Q: What does LDA give for Zn2SnGeO6 [R3] (+2% uniaxial strain along [0001], other dimensions held)?
A: The mean distance to the nearest neighbour is 1.943 Å, the shortest distance from O to its first shell of neighbours is 1.879 Å and the longest distance from O to its first shell of neighbours is 2.338 Å.

Task: estimate the PBEsol result for a 2D sheet of tin monoxide (+4% biaxial strain in its plane).
Answer: mean distance to the nearest neighbour 2.266 Å, height between the outermost atoms 2.251 Å, shortest distance from O to its first shell of neighbours 2.266 Å and longest distance from O to its first shell of neighbours 2.266 Å

Q: What does r2SCAN give for orthorhombic V7WCN5 [Amm2] (+5.4% shear strain between [100] and [010])?
A: The mean distance to the nearest neighbour is 1.977 Å, the shortest distance from C to its first shell of neighbours is 1.878 Å and the longest distance from C to its first shell of neighbours is 2.096 Å.

Task: estimate the PBE result for In3Al2As2Sb3 [R3m] (+2% biaxial strain in the (0001) plane, other dimensions held).
Answer: mean distance to the nearest neighbour 2.695 Å, shortest distance from Al to its first shell of neighbours 2.492 Å and longest distance from Al to its first shell of neighbours 2.754 Å

Task: estimate the PBE result for a 2D sheet of In2ScSbSe2Te4 (on the lattice of Bi2ScSbSe2Te4).
Answer: mean distance to the nearest neighbour 2.870 Å, height between the outermost atoms 6.852 Å and mean distance from the In site to its first shell of neighbours 2.881 Å

Task: estimate the PBE result for trigonal HfNb2CN2 [P-3m1] (on the lattice of TiNb2CN2).
Answer: mean distance to the nearest neighbour 2.176 Å and mean distance from the Hf site to its 6 nearest neighbours 2.188 Å

Task: estimate the PBEsol result for tetragonal strontium lead hafnium oxide SrPbHf2O6 [P4/mmm] (on the lattice of SrPbTi2O6).
Answer: mean distance to the nearest neighbour 2.111 Å and mean distance from the Hf site to its 6 nearest neighbours 1.955 Å

Task: estimate the PBE result for a 2D sheet of zirconium tin sulfide ZrSnS4 (+1% biaxial strain in its plane).
Answer: mean distance to the nearest neighbour 2.582 Å, height between the outermost atoms 2.903 Å, shortest distance from S to its first shell of neighbours 2.576 Å and longest distance from S to its first shell of neighbours 2.659 Å

Q: What does PBE give for a 2D sheet of tungsten disulfide (-1% biaxial strain in its plane)?
A: The mean distance to the nearest neighbour is 2.413 Å, the height between the outermost atoms is 3.166 Å, the shortest distance from W to its first shell of neighbours is 2.413 Å and the longest distance from W to its first shell of neighbours is 2.413 Å.

Task: estimate the PBE result for trigonal Hg3S2Se [P3m1] (on the lattice of Cd3S2Se).
Answer: mean distance to the nearest neighbour 2.585 Å and mean distance from the Hg site to its 4 nearest neighbours 2.608 Å

Task: estimate the PBEsol result for trigonal ordered In0.5Ga0.5Sb [P3m1] (-3% biaxial strain in the (10-10) plane, other dimensions held).
Answer: mean distance to the nearest neighbour 2.640 Å, shortest distance from Ga to its first shell of neighbours 2.598 Å and longest distance from Ga to its first shell of neighbours 2.662 Å

Task: estimate the PBEsol result for a 2D sheet of chromium niobium selenide CrNbSe4 (+2.4% biaxial strain in its plane).
Answer: mean distance to the nearest neighbour 2.494 Å, height between the outermost atoms 3.226 Å, shortest distance from Cr to its first shell of neighbours 2.477 Å and longest distance from Cr to its first shell of neighbours 2.510 Å